PBE0-D3(BJ)//ωB97X-D3(BJ) gives the gas-phase ion-pair formation e⁻ + Si(nPr)F2 → Si(nPr)F⁺ + F⁻ + e⁻ (remark: not checked against measurements) a thermochemical threshold energy at 0 K of 10.07 eV. r²SCAN+rVV10 predicts that the added Zr atom (originally bonded to 6 F) carrying 3 CH3 (the surface has 3 F fewer) on β-phase ZrF4(100) with a single added ZrF4 unit (simulation cell with a 1.54 nm² cross-section parallel to the surface) has a Bader charge of the Zr atom of 2.36 e, a total Bader charge of the ligands of -1.49 e, an outward displacement of the Zr atom of 0.92 Å, a length of the Zr atom's shortest bond to the surface of 2.20 Å and a number of the Zr atom's remaining bonds to the surface of 2. RPBE gives an adsorbed Cu monomer on Ti(0001) stretched biaxially by 1.5% (remark: the same calculation in r2SCAN+rVV10 missed its lab check on metal adatoms) an adsorption energy from the free atom (negative if bound) of -3.019 eV. PBEsol on rescaled r²SCAN geometries predicts that an unsupported (111) film with a thickness of 4.97 nm, made of cubic nickel disilicide (NiSi2) (space group Fm-3m, #225) (48 atomic layers, Si termination top and bottom, bulk-truncated d12(Si–Ni) = 0.78 Å) (remark: not checked against measurements) has an excess energy over the bulk crystal (0 K) of 0.040 eV/atom and an excess energy per nominal surface area (0 K) of 1.23 J/m². DFT-r2SCAN predicts that interstitial F in amorphous In-Ga-Zn-O with an In:Ga:Zn atomic ratio of 4:2:3 (site-averaged, Fermi level at the conduction band minimum (n-type limit), ½F2 reference) (remark: a learned potential made the glass; not checked against measurements) has a formation energy (charge -1) of -3.18 eV. rev-vdW-DF2 gives the reaction Ti(N(CH3)2)2* + H* → Ti(N(CH3)2)* + HN(CH3)2* on Si-terminated C49-TiSi2(021) (axes a < c < b) (remark: this method missed its lab check; the saddle is only one stage's, and another may be higher; DFT didn't follow the whole path) an activation barrier from the separately adsorbed reactants of 1.51 eV. PBEsol on HSE06 geometries gives a vacancy on the O sublattice in m-hafnium oxide (charge -1, spin 1/2, on the O site with 4 Hf at a mean 2.20 Å, about C1 symmetry, nucleus: O with 4 Hf at 2.12 to 2.24 Å, 3.91 Å from the atom with the most spin) an isotropic ¹⁷O hyperfine coupling a of -2.10 MHz, an axial ¹⁷O hyperfine coupling b (A∥ = a + 2b) of -3.76 MHz, a quadrupole coupling eQVzz/h of ¹⁷O of -1.38 MHz and a net spin on the atom (in its Voronoi cell) of 0.054 electrons. r²SCAN + T-matrix and Boltzmann transport predicts that Fe in an interstitial position in diamond-cubic germanium (space group Fd-3m, #227) (defect density 1e20 cm-3, +1 charge state, 3 unpaired spins, electron-phonon scattering not included) (remark: this method missed its lab check on dopants that give free carriers; leaves out scattering by the defect's spin or reorientation; rough, as its electronic state depends on the k-points; rough, as an atom is too loosely held to be harmonic) has a lattice thermal conductivity at 300 K (free paths limited by boundaries to 20 nm) of 6.85 W/(m K), a lattice thermal conductivity at 300 K (free paths limited by boundaries to 100 nm) of 13.1 W/(m K) and a lattice thermal conductivity at 300 K (free paths limited by boundaries to 1000 nm) of 20.1 W/(m K).